Calculated properties

SiO2 on 4H-SiC(11-20), Si atom (bonded to 4 C at 1.83 to 1.89 Å; 2.7 Å from the defect's centre; 5.0 Å into the 4H-SiC from the interface) at interstitial C (charge +2; 7.3 Å into the 4H-SiC from the interface) in a stack | HSE06 ΔSCF (remark: atoms' shifts narrowly missed their lab check; one small model of the interface; the frozen core made Si's shifts 12% too large in test molecules) | EB(Si 2p, with defect) − EB(Si 2p, same atom without defect): 1.30 eV
Si3N4 capped with SiO2, Si atom (bonded to 3 O at 1.65 to 1.67 Å and 1 Si at 2.63 Å; 1.4 Å from the defect's centre; 1.8 Å into the amorphous SiO2 from the interface) at an O vacancy (charge 0; 2.7 Å into the amorphous SiO2 from the interface) in a stack | r2SCAN ΔSCF on HSE06 geometries (remark: atoms' shifts narrowly missed their lab check; one small model of the interface; the frozen core made Si's shifts 12% too large in test molecules) | EB(Si 2p, with defect) − EB(Si 2p, same atom without defect): -0.77 eV
SiO2/Si(110), Si atom (bonded to 1 H at 1.65 Å and 4 Si at 2.34 to 2.53 Å; bonded to the added H; 4.5 Å into the Si from the interface) at interstitial H (charge -1; 4.5 Å into the Si from the interface) in a stack | HSE06 ΔSCF (remark: atoms' shifts narrowly missed their lab check; one small model of the interface; the frozen core made Si's shifts 12% too large in test molecules) | binding-energy shift of the Si 2p photoemission line from its mean position in the defect-free Si interior: -0.40 eV
beta-N4Si3 (P63/m), C atom occupying a N lattice site (CN), charge +1, on the N site with 3 Si at 1.73 Å, atom: Si with 3 N at 1.72 to 1.73 Å and 1 C at 1.90 Å, 1.9 Å from the defect | PBEsol ΔSCF on r2SCAN geometries (remark: such values missed their lab check; the frozen core may make Si's shifts 10 to 20% too large) | Si 2p core-level binding energy shift from the defect-free crystal: 0.25 eV
hafnon (HfO4Si), pair made of an O vacancy and a F atom occupying an O lattice site (VO–FO), charge +1, atom: Si with 2 O at 1.65 Å and 1 F at 1.79 Å, 1.3 Å from the defect | r2SCAN ΔSCF (remark: such values missed their lab check; the frozen core may make Si's shifts 10 to 20% too large) | Si 2p core-level binding energy shift from the defect-free crystal: -0.11 eV | initial-state contribution to the Si 2p core-level shift relative to the perfect crystal: 0.41 eV | screening contribution to the Si 2p binding-energy shift with respect to the pristine crystal: -0.52 eV
baddeleyite-type HfO2, pair made of a Si atom occupying a Hf lattice site and a Si atom occupying a Hf lattice site (SiHf–SiHf), charge 0, atom: Si with 4 O at 1.65 to 1.72 Å, part of the defect | r2SCAN ΔSCF (remark: such values missed their lab check; the frozen core may make Si's shifts 10 to 20% too large) | Si 2p binding energy minus that of silicon substituting for hafnium in charge state 0: -0.16 eV | Si 2p BE shift due to initial-state effects, relative to the Si-on-Hf defect at q = 0: -0.20 eV | final-state screening term in ΔEB(Si 2p) relative to Si_Hf(q = 0): 0.04 eV
amorphous SiO2 on amorphous InGaZnO4, Si atom (bonded to 4 O at 1.60 to 1.67 Å; 4.3 Å from the defect's centre; 1.1 Å into the amorphous SiO2 from the interface) at an O vacancy with added N (charge +3; spin moment 2 μB; 0.2 Å into the amorphous InGaZnO4 from the interface) in a stack | r2SCAN ΔSCF on HSE06 geometries (remark: atoms' shifts narrowly missed their lab check; one small model of the interface; the mean of any spin-split line; includes a wider rearrangement of the stack; atoms move off their sites; the frozen core made Si's shifts 12% too large in test molecules) | EB(Si 2p, with defect) − EB(Si 2p, same atom without defect): 1.44 eV
alpha-Al2O3 (R-3c), Si on Al's site next to a vacancy of Al, charge -2, atom: Si with 6 O at 1.76 to 1.87 Å, part of the defect | HSE06 ΔSCF on r2SCAN geometries (remark: such values missed their lab check; the frozen core may make Si's shifts 10 to 20% too large) | Si 2p binding energy minus that of silicon substituting for aluminum in charge state +1: -1.50 eV